Q: What does DFT (r2SCAN) give for an ordered substitutional alloy with Te occupying 1/16 of the Ru sites in Ru (P6₃/mmc) (cell formula Ru₁₅Te, SG P-6m2, charge 0, tensile axis [0001], other σij = 0) (remark: run without spin, though a magnetic state lies lower at the highest stress)?
A: The distance between the Ru-Ru neighbours that the load stretches most (at 10% tensile strain) is 2.990 Å, the distance between the Ru-Ru neighbours that the load stretches most (at 11.2% tensile strain) is 3.031 Å, the distance between the Ru-Ru neighbours that the load stretches most (at 12.5% tensile strain) is 3.084 Å and the distance between the Ru-Ru neighbours that the load stretches most (at 15% tensile strain) is 3.183 Å.

Q: What does DFT (r2SCAN) give for RuSi (Pm-3m) (in uniaxial strain normal to (100), lateral lattice held) (remark: run without spin, though a magnetic state lies lower at the highest stress; past the first instability in r2SCAN)?
A: The distance between the Ru-Ru neighbours that the load stretches most (at 30% tensile strain) is 3.787 Å, the distance between the Ru-Ru neighbours that the load stretches most (at 33% tensile strain) is 3.875 Å, the distance between the Ru-Ru neighbours that the load stretches most (at 36% tensile strain) is 3.962 Å, the distance between the Ru-Ru neighbours that the load stretches most (at 39% tensile strain) is 4.049 Å, the distance between the Ru-Ru neighbours that the load stretches most (at 42% tensile strain) is 4.137 Å and the distance between the Ru-Ru neighbours that the load stretches most (at 45% tensile strain) is 4.224 Å.